First-principles data

decomposition of chemisorbed or physisorbed Al(CH2CHCH2)Cl2 to surface-bound Al(CH2CHCH2)Cl and Cl on Al/Ni-terminated NiAl(110); RPBE//rev-vdW-DF2 (remark: this method puts whole depositions too far uphill); ΔE_rxn (species adsorbed separately): 0.36 eV
antipolar orthorhombic (Pbca) ZrO2 with Ti on 6.25% of the cation sites, clamped to the polar phase's (111) plane at -2% biaxial strain, in its own lowest orientation, one quasi-random Zr30Ti2O64 cell; DFT (PBEsol) (remark: not checked against measurements); calculated VBM–CBM gap (counting any defect levels): 3.08 eV
TaH2 adsorbed on N-terminated ε-TaN(10-11); rev-vdW-DF2 (remark: this method missed its lab check); energy of formation from Ta(s) and H2(g): -0.51 eV
clean (110) surface of molybdenum, reaction Ru(EtCp)2 → C14H17Ru* + H* (by C-H scission; Ru(EtCp)2 = bis(ethylcyclopentadienyl)ruthenium) at a full inhibitor layer of ethanol (bound by EtOH → C2H5O* + ½ H2; 5.9 per nm²), less one molecule per cell,, surface cell area 1.54 nm², p = 10 Pa; transition-state theory on optB88-vdW//r2SCAN+rVV10 (remark: not checked against measurements; the reference layer relaxed to a lower form; with estimated vibrations); Arrhenius activation energy of the surface reaction starting from the adsorbed state at 250 °C: 0.93 eV; log10 of the first-order rate constant for reaction of the adsorbed species, in s⁻¹, at 250 °C: 3.9; log10 of the rate constant of the reverse reaction in s⁻¹ at 250 °C: 1.7; log10 of the reactive sticking coefficient at 250 °C: -7.6
amorphous WO3 with 4.1 × 10¹⁴ OH/cm² (model of W native oxide), reaction SiMe3(NMe2) → SiMe3* + NMe2* (SiMe3(NMe2) = (dimethylamino)trimethylsilane), surface cell area 1.46 nm², p = 10 Pa; transition-state theory on rev-vdW-DF2//r2SCAN+rVV10 (remark: this method missed its lab check on sticking probabilities; one patch of a glass that a learned potential made; with estimated vibrations); log10 of the first-order rate constant for reaction of the adsorbed species, in s⁻¹, at 250 °C: 5.4
TiAl2 (Cmmm, no. 65), stoichiometric compound, cell setting with a < b; PBEsol + transition-state theory with r2SCAN vibrations (remark: the same calculation in r2SCAN missed its lab check on diffusion in compounds; a lower path may exist); Arrhenius activation energy of the b-axis net-transport diffusion coefficient (not the tracer one) of Al at 300 °C: 3.33 eV; log₁₀(Db / cm² s⁻¹) for net Al transport at 100 °C (non-tracer): -45.4; log₁₀(Db / cm² s⁻¹) for net Al transport at 300 °C (non-tracer): -29.7; log₁₀(Db / cm² s⁻¹) for net Al transport at 400 °C (non-tracer): -25.4
4H-silicon carbide (P6_3mc, no. 186), Co_i, 4H polytype, charge +1, spin 1, about C3v symmetry, nucleus: C with 4 Si at 1.89 to 1.95 Å and 1 Co at 2.29 Å, 2.29 Å from the atom with the most spin, mean of 3 alike; DD-PBE0 on HSE06 geometries; isotropic ¹³C hyperfine coupling constant: 20.9 MHz; dipolar ¹³C hyperfine coupling constant T (A∥ = a_iso + 2T): 3.38 MHz; atomic spin population (Voronoi partitioning): 0.046 electrons
splitting of adsorbed C2 into 2 adsorbed carbon atoms on the (10-15) surface of ruthenium; rev-vdW-DF2 (remark: not checked against measurements); ΔE_rxn (species adsorbed separately): 0.15 eV
aqueous cleavage of the Si-C bond of Si(OH)3-CH2Cl (a cluster model of a low-k film, as made or after a plasma) by acid hydrolysis with H3O⁺, 3 more waters included explicitly, 1 mol dm⁻³ etchant, proceeds directly with no adduct; ωB97M-V/C-PCM//B3LYP-D4 (remark: this method missed its lab check; the change with temperature is unreliable; probably too high, as the hydronium must stay beside the bond); log10 k (Eyring, per bond, k in s⁻¹, 80 °C, 1 M etchant): -18.2; log10 k (Eyring, per bond, k in s⁻¹, 160 °C, 1 M etchant): -14.4
gaseous SiMe3(NEt2), name: (diethylamino)trimethylsilane; r2SCAN-D4//ωB97X-D3(BJ) (remark: not checked against measurements); first vertical ionization energy: 7.42 eV; AIE: 7.10 eV
isolated neutral Ar–Cd diatomic system, most stable electronic state found, E = 0 for the dissociated atoms; scalar-relativistic ωB97M-V (remark: not checked against measurements); potential energy of interaction with the atoms 2.2 Å apart: 2.059 eV; potential energy of interaction with the atoms 2.4 Å apart: 1.140 eV; potential energy of interaction with the atoms 2.6 Å apart: 0.633 eV; potential energy of interaction with the atoms 2.8 Å apart: 0.345 eV; potential energy of interaction with the atoms 3 Å apart: 0.180 eV; potential energy of interaction with the atoms 3.25 Å apart: 0.071 eV
AlAs (F-43m), intrinsic stacking fault on (111), under 3% tensile strain along the plane's normal, counting the work against that constant stress; HSE06 on r2SCAN geometries (remark: not checked against measurements); fault energy per unit area: 15.8 mJ/m²
otherwise clean Si(001)-(2×1) with a Ge top layer, reaction SiHCl* → Si* + HCl(g) (elimination from an adsorbed fragment; the group's Cl leaves with one of its own H atoms) bridging neighbouring atoms of two dimers in one row (Ge and Ge), slab model with a 2.36 nm² lateral cell; RPBE//r2SCAN+rVV10 (remark: not checked against measurements; the initial surface has a lower form); energy of reaction to the separated products: 1.24 eV
Si-N bond-breaking step in wet etching of hydrogen-rich nitride or polysilazane by aqueous OH⁻ (cluster model SiH(NH2)2-NHSiH3), explicit solvation by 3 further H2O, 1 mol dm⁻³ etchant, by an associative mechanism; LC-ωPBE-D3(BJ)/SMD//B3LYP-D4 (remark: this method missed its lab check); Gibbs energy change ΔG for forming the prereaction complex from the separated reactants at 25 °C: 32.3 kJ/mol; relative Gibbs energy of TS1 (Si-O formation, 25 °C, separated reactants taken as zero): 60.1 kJ/mol; relative Gibbs energy of intermediate 1 (adduct, 25 °C, separated reactants = 0): 22.1 kJ/mol; Gibbs free energy change from the isolated reactants to the second transition state (hydrogen transfer) at 25 °C: 59.4 kJ/mol; relative free energy at 25 °C of the adduct formed as the second intermediate, with the sum of the isolated reactants set to zero: 44.0 kJ/mol; free energy at 25 °C of the third activated complex (cleavage of the Si-N bond) with the separated reactants taken as zero: 54.2 kJ/mol
gas-phase reaction WF2Cl4 → WFCl4 + F; PBE0-D3(BJ); reaction enthalpy for bond cleavage at 298 K: 373.4 kJ/mol; entropy of reaction at 298 K and 1 bar: 159 J/(mol K)
monoclinic hafnia, Sr_Hf-C_O pair, charge +4, at a 3-fold site of O, C1 symmetry, local vibrational mode: the 3rd highest of 4, mostly of atoms other than the defect's C; RPBE at r2SCAN's lattice (remark: its lab check passed, but had no case like this); harmonic frequency: 1060 cm^-1
product complex of the gas-phase ligand exchange Ru(C2H5)Cp(CO)2 + AlI3 → RuCpI(CO)2 + Al(C2H5)I2, total electron spin 0; ωB97M-V//ωB97X-D3(BJ) (remark: not checked against measurements); ΔH_298 with respect to the isolated reactants: -111.6 kJ/mol
monoclinic zirconium dioxide (P2_1/c, no. 14), Mn_Zr, lowest-energy configuration for each charge state; HSE06 hybrid DFT (remark: the supercell may bias an open shell's anisotropy; not checked against measurements); dE_f/dε_∥ ((001) biaxial strain, tension positive, charge state -1, EF = E_VBM): 8 meV/%; dE_f/dε (uniaxial stress ∥ [100], tensile ε > 0, q = -1, EF = E_VBM): -33 meV/%
non-crystalline In-Ga oxide of metal composition In:Ga = 3:1, O atom (neighbours Ga at 1.89 Å (which has 4 O), In at 2.29 Å (5 O), In at 2.34 Å (5 O), In at 2.36 Å (6 O)), melt-quench model no. 2, without defects, 1 eV smearing, energy calibration from the experimental ZnO peak position; r2SCAN with half a core hole (remark: not checked against measurements; a learned potential made the glass); σ_peak (O K-edge absorption, 1st of 3 peaks): 1.12 Mb; O K-edge XAS peak cross-section (peak 2 of 3): 0.97 Mb; O K-edge XAS peak height (absolute cross section, 3rd of 3 peaks): 0.92 Mb
melt-quenched amorphous InGaZnO4 (quench rate 3 K/ps), In atom (neighbours O at 2.13, 2.24, 2.25, 2.33 and 2.35 Å; H at 1.85 Å; nearest metal Ga at 3.10 Å; 1.85 Å from the defect) at an O vacancy holding one H (charge +1; as H on metal; the missing O was bonded to 3 In; nearest metals In at 1.9 Å, In at 2.2 Å, In at 2.3 Å, Ga at 2.9 Å and Ga at 3.5 Å); LAK ΔSCF on r2SCAN geometries (remark: not checked against measurements; a learned potential made the glass; without the cell's charged background, about 0.2 eV higher per unit of positive charge); In 3d core-level binding energy shift relative to the In average in the defect-free film: 0.31 eV
amorphous oxide with a metal composition of In:Ga:Zn = 4:1:1, O atom (bonded to 2 In and 1 Ga at 1.79 to 2.10 Å), quenched, defect-free, sample ID 2; HSE06 on r2SCAN geometries (remark: such values missed their lab check; a learned potential made the glass); C_Q (e²qQ/h) of ¹⁷O: 5.63 MHz
H_i in a-In-Ga-Zn-O (In:Ga:Zn = 2:2:1), 168-atom model no. 7; r2SCAN + transition-state theory (remark: a learned potential made the glass; the activation energy is too high, to judge by measurements); Ea of defect diffusion in charge state +1, 100–400 °C: 1.17 eV; log10 D0 (cm²/s), q = +1, 100–400 °C: -1.4
gaseous MoCl5(SH), name: pentachloro(sulfanyl)molybdenum; ωB97X-D3(BJ); zero point energy (ZPE): 0.481 eV; minimum harmonic frequency ω_min: 53 cm^-1; maximum harmonic vibrational wavenumber: 2731 cm^-1
MoBr⁻ + Br dissociation channel of isolated MoBr2⁻; ωB97M-V//ωB97X-D3(BJ) (remark: not checked against measurements); reaction energy for dissociation at 0 K: 4.57 eV
cation–anion co-doped tetragonal HfO2 (P42/nmc) with Nb on 12.5% of cation sites and N on 6.25% of anion sites, fully relaxed, single Hf28Nb4O60N4 SQS; r2SCAN meta-GGA (remark: the same calculation in r2SCAN+rVV10 missed its lab check); energy relative to the polar orthorhombic Pca2_1 phase: 59.4 meV per formula unit
A15 Mo3Os (Pm-3n), r2SCAN structure; LAK; ρ₀λ product (constant mean free path approximation): 8.47 ×10⁻¹⁶ Ω m²
reaction Rh(EtCp)(chd)* → Rh(chd)* + (EtCp)* on Rh(211), chd: 1,3-cyclohexadiene; rev-vdW-DF2 (remark: this method missed its lab check; DFT didn't follow the whole path; the saddle is mainly another motion than the bond's breaking); activation energy from the adsorbed reactant: 0.17 eV; saddle-point energy with respect to the gaseous reactant: -3.45 eV
a Ga vacancy with added H near the interface of amorphous Al2O3 on amorphous InGaZnO4, 2.2 Å into the amorphous InGaZnO4 from interface 1; HISS (remark: one site in one model; shallow levels aren't counted; the passivant doesn't stay bonded at the defect; includes a wider rearrangement of the stack; its depth differs with its charge); stable charge state at the VBM of amorphous InGaZnO4: 4 e; stable charge state with the Fermi level at the conduction band minimum of a-InGaZnO4: -2 e
pristine copper (111) substrate, surface Cu atom (bonded to 9 Cu, and to F of the adsorbate; level with the adsorbate-free surface's top heavy atom; one of 3 alike) beside reacted FNO (split into F (on Cu) and NO (on Cu)), 1.14 nm⁻² coverage; r2SCAN+rVV10 (remark: other products may be lower); smallest bonded Cu–Cu distance: 2.46 angstrom; max. Cu-Cu bond distance: 2.64 angstrom; Cu(surface)-F(adsorbate) bond distance: 2.05 angstrom
β-gallium(III) oxide (C2/m, no. 12), O_i-Ge_Ga pair, lowest-energy configuration for each charge state; DD-r2SCAN (remark: not checked against measurements); relaxation volume of the defect with charge -1, electron chemical potential at the VBM: 10.3 Å3; charge-state -1 relaxation volume, Fermi level pinned to the conduction band edge: 3.1 Å3; dE_f/dε_∥ ((001) biaxial strain, tension positive, charge state -1, EF = E_VBM): -183 meV/%; dE_f/dε (uniaxial stress ∥ [100], tensile ε > 0, q = -1, EF = E_VBM): -3 meV/%
TiO2 with an amorphous structure, reaction Ti-O + NH3 → Ti-NH2 + H-O of one molecule with one Ti-O bond, for one 1.92 Å Ti–O bond chosen for its low-energy transition state, attacked Ti coordinated by 5 O, leaving O by 3 Ti, Ti–O–Ti angles 105° and 114° to that bond; rev-vdW-DF2 on r2SCAN+rVV10 geometries (remark: the same calculation in r2SCAN+rVV10 missed its lab check on reaction energies; a learned potential made the glass; other bonds change too; the search is unsure in glasses with a metal; the attacked bond doesn't fully break); energy change on reaction, starting from the free gas and the gas-free glass (negative when favoured): 0.26 eV
N substituting for one Al atom in the top layer of Al/Ru-terminated RuAl(110), N moves off-site on relaxation; RPBE on rescaled rev-vdW-DF2 geometries (remark: the same calculation in rev-vdW-DF2 missed its lab check on pure metals; metastable, as the impurity lies lower away from the site); substitution energy E_sub with NH3 gas minus 3/2 H2 as the N reservoir and solid Al as the Al reservoir: 3.45 eV; segregation energy relative to the equivalent site 4.2 Å below the surface (negative if this site is favored): -1.39 eV